Formula; System; Method; Remark; Result
an O vacancy with added Cl near the interface of orthorhombic HfO2(100) on amorphous SiO2; 0.3 Å into the orthorhombic HfO2 from interface 1; DFT-HSE06; "one site in one model; a metastable level; the passivant doesn't stay bonded at the defect; includes a wider rearrangement of the stack; its depth differs with its charge; this method missed its lab check"; CTL (+3/+2) relative to the o-HfO2 VBM 2.37 eV
O vacancy near the interface of orthorhombic HfO2(100) on amorphous Al2O3; site in the amorphous Al2O3 film, 5.1 Å off interface 2, CN = 3 (Al); TASK; "one site in one model; a lower structure may be missing; the same calculation in HSE06 missed its lab check"; CTL (+2/0) relative to the o-HfO2 VBM 2.73 eV